Simulation summary

crystal	symmetry	system	method	remark	result
amorphous In-Zn oxide (In:Zn = 1:5)	-	O atom (neighbours Zn at 1.96 Å (which has 4 O), Zn at 1.98 Å (5 O), In at 2.13 Å (5 O), Zn at 2.23 Å (4 O)), defect-free, quenched sample 2, 1 eV broadening, energy scale calibrated to ZnO's measured peak	r2SCAN with half a core hole	such values missed their lab check; a learned potential made the glass	O K-edge absorption threshold (taken at a cross-section of 0.25 Mb) 531.22 eV; center of gravity of the O K-edge absorption from 528 to 548 eV 538.63 eV; O K-edge XAS peak position (1st of 3 peaks) 533.0 eV; E_peak (O K-edge XAS, 2nd of 3 peaks) 534.7 eV; position of the 3rd of 3 oxygen K-edge X-ray absorption peaks 543.6 eV
Y on the Ga site at the 180° domain boundary on the (11-20) plane in wurtzite GaN	-	armchair IDB, q = 0, 1 defect per 114 Å² of wall, rigid planar wall motion	r2SCAN+rVV10	not checked against measurements	E_b (wall step through the defect, easier direction) 1.990 eV; energy barrier for the domain wall to step through the defect in the harder direction 1.991 eV; overall migration barrier of the domain wall past the defect in the easier direction 2.408 eV; E_a for domain-wall motion past the defect (overall, hard direction) 2.409 eV; energy barrier for moving the defect-free domain wall over the same wall area 2.263 eV
InGaZnO4	P2/m, monoclinic	vacancy-Al pair (VGa–AlZn), ordered cations, spin moment of 1 μB in the -1 charge state and 0 μB in the -2 charge state	r2SCAN	one charge is never the lowest (negative U); the same atoms are lower as another defect; such values missed their lab check	E_rel (q = -1, from the q = -2 geometry) 0.42 eV; mean number of phonons emitted (Huang–Rhys factor) on relaxing in charge state -1 from the charge -2 geometry 8.6; 1D effective phonon energy ħΩ, charge -1, -1/-2 CCD 32 meV; E_rel (q = -2, from the q = -1 geometry) 0.46 eV; mean number of phonons emitted (Huang–Rhys factor) on relaxing in charge state -2 from the charge -1 geometry 9.3; 1D effective phonon energy ħΩ, charge -2, -1/-2 CCD 34 meV
HfN	Fm-3m	randomly placed Ru atoms on Hf sites, 2.9 per 100 lattice sites, or 6% of the Hf sites	LDA on PBEsol geometries	many defects may have changed form on relaxing	DOS at E_F 0.30 states/(eV atom)
YAG (Y3Al5O12)	Ia-3d, cubic	Ag replacing Al (AgAl), site 16a, first coordination shell 6 × O, average site–O distance 1.92 Å	DD-RSH-CAM	-	nearest-neighbour Ag–O distance, charge state +2 1.96 Å; displacement of Ag from the lattice site in charge state +2 0.00 Å; nearest-neighbour Ag–O distance, charge state +1 1.98 Å; displacement of Ag from the lattice site in charge state +1 0.00 Å; nearest-neighbour Ag–O distance, charge state 0 2.10 Å; displacement of Ag from the lattice site in charge state 0 0.00 Å
Si adatom on the Al-terminated NiAl(100) surface	-	Si areal density 1.5 nm⁻², minimum-energy site	RPBE on rescaled rev-vdW-DF2 geometries	the same calculation in rev-vdW-DF2 missed its lab check on pure metals; the clean slab may be magnetic	adsorption energy of Si relative to elemental solid Si, negative if exothermic -0.90 eV
Mn at the coincidence boundary between Rh (111) and hexagonal wurtzite AlN (000-1) terminated by N	-	site of lowest segregation energy, one solute atom per 0.75 nm², near-coincidence match of 4:3 surface cells, in-plane rotation 30°, misfit accommodated by straining AlN -0.1% and -0.1%	r2SCAN	an idealized interface, with no sites tried inside the AlN	minimum Mn-N distance from the solute 2.52 Å; minimum Mn-Rh distance from the solute 2.57 Å; minimum Mn-Al distance from the solute 2.98 Å; Bader charge of the Mn solute 1.04 e; Hirshfeld spin moment of the Mn solute 3.98 μB; Voronoi volume of the Mn solute 13.5 Å3
glassy Ga2O3	-	O atom (bonded to 3 Ga; 2.74 Å from the defect) at an O vacancy (charge 0; the missing O was bonded to 3 Ga; nearest metals Ga at 1.4 Å, Ga at 1.5 Å, Ga at 2.8 Å, Ga at 3.2 Å and Ga at 3.3 Å)	r2SCAN	not checked against measurements; a learned potential made the glass; with the core hole its sign may differ	O 1s BE shift (initial state only) vs. mean O BE of the defect-free film -0.13 eV; initial-state O 1s core-level shift (CLS) from the same atom's binding energy in the pristine structure 0.07 eV
B-Ta2O5	-	Sn replacing Ta (SnTa)	DD-RSH-CAM	-	nearest-neighbour Sn–O distance, charge state 0 1.98 Å; displacement of Sn from the lattice site in charge state 0 0.18 Å; nearest-neighbour Sn–O distance, charge state -1 1.96 Å; displacement of Sn from the lattice site in charge state -1 0.07 Å
amorphous indium gallium zinc oxide with an atomic ratio of In:Ga:Zn = 1:1:2	-	O atom (bonded to 2 In and 2 Zn; 3.15 Å from the defect) at interstitial H (charge -1; as H on metal; nearest metals Ga at 1.7 Å, Zn at 1.8 Å, Zn at 2.3 Å, Ga at 2.4 Å and Ga at 3.5 Å)	r2SCAN	not checked against measurements; a learned potential made the glass; usually not the lowest form at this charge; without the cell's charged background, about 0.2 eV higher per unit of positive charge; with the core hole its sign may differ	O 1s BE shift (initial state only) vs. mean O BE of the defect-free film -0.28 eV; initial-state O 1s core-level shift (CLS) from the same atom's binding energy in the pristine structure -0.35 eV
CaF2	Fm-3m	La on Ca's site, net spin 1 μB at charge 0 and 0 μB at charge -1, in a metastable form at charge -1	r2SCAN	one charge would lose its carrier to a band; such values missed their lab check	E_rel (q = 0, from the q = -1 geometry) 1.25 eV; mean number of phonons emitted (Huang–Rhys factor) on relaxing in charge state 0 from the charge -1 geometry 28; 1D effective phonon energy ħΩ, charge 0, 0/-1 CCD 37 meV; 1D effective phonon energy ħΩ, charge -1, 0/-1 CCD 34 meV; emission linewidth at 0 K for hole capture by the -1 charge state 0.59 eV
Ru2Al3	I4/mmm, tetragonal	freestanding 1.09-nm-thick (110)-oriented thin film, 5 atomic layers thick, [1-10] transport direction, T = 300 K	PBEsol + non-self-consistent spin-orbit coupling on rescaled r2SCAN geometries	not checked against measurements	conductance per unit width in the ballistic limit (Fermi energy shifted by -0.2 eV) 7.35 G₀/nm; conductance per unit width in the ballistic limit (Fermi energy shifted by -0.1 eV) 6.00 G₀/nm; conductance per unit width in the ballistic limit (Fermi energy shifted by +0.1 eV) 5.61 G₀/nm; conductance per unit width in the ballistic limit (Fermi energy shifted by +0.2 eV) 4.82 G₀/nm